DFT results

With SevenNet-l3i5 (machine-learned potential), we obtain for Cu2ZnGeS2Se2 [Fmm2] a formation energy per atom of -0.40 eV atom⁻¹.

With GGA-PBEsol, we obtain for IrNi$_5$CuAg [Immm] a formation energy per atom of 0.15 eV atom⁻¹.

Calculations on CuAsSe$_4$ [C2/m] with GGA-PBEsol yield a formation energy per atom of -0.03 eV atom⁻¹.

With DFT-LDA, we obtain for Ta$_4$V$_5$ [P$\bar{3}$m1] (remark: doubtful: it includes the strain energy of another functional's geometry) a formation energy per atom of 0.05 eV atom⁻¹.

Calculations on NiPd$_3$ [Cmmm] with PET-OMat-S (machine-learned potential) yield a formation energy per atom of 0.03 eV atom⁻¹.

Calculations on ScMn$_3$Pd$_{12}$ [P4/mmm] with r²SCAN (remark: doubtful: it includes the strain energy of another functional's geometry) yield a formation energy per atom of -0.49 eV atom⁻¹.

Calculations on Au5Cu [P-62m] with GGA-PBEsol yield a formation energy per atom of 0.01 eV atom⁻¹.

Calculations on Cd3PbS3Se [P4/mmm] with r²SCAN yield a formation energy per atom of -0.62 eV atom⁻¹.

With GGA-PBEsol, we obtain for CsRbAgSb [P2$_1$/m] a formation energy per atom of -0.37 eV atom⁻¹.

Calculations on Ti$_6$CoZn [I4/mmm] with r²SCAN (remark: doubtful: it includes the strain energy of another functional's geometry) yield a formation energy per atom of -0.12 eV atom⁻¹.

Calculations on Sn$_2$C$_3$ [Imm2] with optB88-vdW (remark: doubtful: it includes the strain energy of another functional's geometry) yield a formation energy per atom of 1.14 eV atom⁻¹.

With SCAN, we obtain for Ti$_2$NbVSi$_4$ [Pmmm] (remark: doubtful: it includes the strain energy of another functional's geometry) a formation energy per atom of -0.43 eV atom⁻¹.

With TPSS, we obtain for TiNbZn$_4$ [F$\bar{4}$3m] (remark: doubtful: it includes the strain energy of another functional's geometry) a formation energy per atom of -0.18 eV atom⁻¹.

Calculations on Ta$_4$IrRhCo$_2$ [Amm2] with vdW-DF-cx (remark: doubtful: it includes the strain energy of another functional's geometry) yield a formation energy per atom of -0.30 eV atom⁻¹.

With r²SCAN, we obtain for Fe$_3$MnPtNi$_7$ [Pmmm] a formation energy per atom of -0.18 eV atom⁻¹.

Calculations on Sr$_4$CuAuBi$_2$ [P4/mmm] with PBEsol+D3(BJ) yield a formation energy per atom of -0.67 eV atom⁻¹.

With DFT-LDA, we obtain for C$_4$Cl$_6$ [C2/m] (remark: doubtful: it includes the strain energy of another functional's geometry) a formation energy per atom of 0.08 eV atom⁻¹.

With MACE-MPA-0 (machine-learned potential), we obtain for Si$_3$O$_4$ [Pbam] a formation energy per atom of -1.93 eV atom⁻¹.

With r²SCAN+rVV10, we obtain for Mo$_2$ZrS$_4$Te$_2$ [P$\bar{3}$m1] a formation energy per atom of -0.88 eV atom⁻¹.

With GGA-PBEsol, we obtain for BaAg$_2$SiTeS$_2$Se [P1] a formation energy per atom of -0.76 eV atom⁻¹.

Calculations on BeMnS$_2$ [I$\bar{4}$2d] with SevenNet-0 (machine-learned potential) yield a formation energy per atom of -0.79 eV atom⁻¹.

With PET-MAD-S 1.6 (machine-learned potential), we obtain for Ba$_2$Cu$_2$STeF$_2$ [P4mm] a formation energy per atom of -2.23 eV atom⁻¹.

With rev-vdW-DF2, we obtain for TiSnPtS$_6$ [R3] a formation energy per atom of -0.75 eV atom⁻¹.

With SOGGA, we obtain for ZrNi$_2$Al$_5$ [I4/mmm] a formation energy per atom of -0.61 eV atom⁻¹.

With r²SCAN, we obtain for MgZr3Ir2NiGa2 [Amm2] a formation energy per atom of -0.76 eV atom⁻¹.

With GGA-PBEsol, we obtain for BaPbMo$_2$O$_8$ [I$\bar{4}$] a formation energy per atom of -2.26 eV atom⁻¹.

With DFT-LDA, we obtain for C$_3$Br$_5$AuClN [P2$_1$/m] (remark: doubtful: it includes the strain energy of another functional's geometry) a formation energy per atom of 0.05 eV atom⁻¹.

Calculations on RhSbTe [Pmn2$_1$] with r²SCAN yield a formation energy per atom of -0.56 eV atom⁻¹.

With r²SCAN, we obtain for Ca2Zn4S5Te [P3] a formation energy per atom of -1.26 eV atom⁻¹.

Calculations on V$_2$TiWS$_8$ [Pmm2] with r²SCAN (remark: doubtful: it includes the strain energy of another functional's geometry) yield a formation energy per atom of -1.06 eV atom⁻¹.

Calculations on Ge2OF2 [P42/nmc] with DFT-LDA (remark: doubtful: it includes the strain energy of another functional's geometry) yield a formation energy per atom of -1.79 eV atom⁻¹.

With DFT-LDA, we obtain for Ag$_3$BiSe$_4$ [C2/m] (remark: doubtful: it includes the strain energy of another functional's geometry) a formation energy per atom of -0.10 eV atom⁻¹.